## trigonal SiO$_{2}$ (space group P3$_{1}$21, trigonal), low-quartz structure
DFT (r2SCAN) results
Bader charge of O (on the site beside 2 Si): -1.64 e
Bader charge of Si (on the site beside 4 O): 3.27 e

## α-Al2O3 (space group R-3c), Co on Al's site, charge 0
DFT (r2SCAN) results
mean QTAIM charge q(O) of 6 atoms 1.9 Å from the centre of the defect: -1.50 e
net Bader charge of one aluminum atom located 2.6 Å from the centre of the defect: 2.51 e
mean QTAIM charge q(Al) of 3 atoms 2.8 Å from the centre of the defect: 2.51 e
mean QTAIM charge q(O) of 3 atoms 3.2 Å from the centre of the defect: -1.67 e
mean QTAIM charge q(Al) of 2 atoms 3.3 Å from the centre of the defect: 2.51 e

## HfO$_{2}$($\bar{1}$11) (monoclinic, hydroxylated, 2.3 terminal OH nm⁻² + 2.3 bridging OH nm⁻²), surface O atom (bonded to 3 Hf, and to Hf of the adsorbate; 1.5 Å below the adsorbate-free surface's top heavy atom) beside the adsorbed product of the step O-H* + O-Hf(C5H5)(NMe2)2* → (O)2Hf(C5H5)(NMe2)* + HNMe2 (earlier: HfCp(NMe2)3 binds at O-H and loses NMe2 as HNMe2), adsorbate coverage of 0.76 per nm²
r²SCAN on r²SCAN+rVV10 geometries results
remark: the product may have lower forms
ground-state q$_{Bader}$(O): -1.33 e
atoms-in-molecules (AIM) charge on O with the core vacancy present and its charge counted: -0.81 e